Computed values

Ti2NbW3O7 in P4mm | r2SCAN | rms electron velocity at the Fermi level 3.45 10⁵ m/s
tetragonal Ir2UB2C in #139 | time-dependent LDA | energy loss at the strongest EEL peak by time-dependent density functional theory 31.8 eV
rhombohedral Ag3B6O10I in #160, gap: HSE06, wavelength: 532, thickness: 500 | r2SCAN with independent particles and HSE06's gap, where absorption reaches 1 per μm (remark: by direct transitions alone, 0.72 eV above the indirect gap) | photon energy at which the absorption coefficient reaches 1 μm⁻¹ 4.25 eV
tetragonal BaLi2GeS4 in #121 | DD-r2SCANH with spin-orbit coupling | Eg^dir − Eg (DD-r2SCANH) 0.00 eV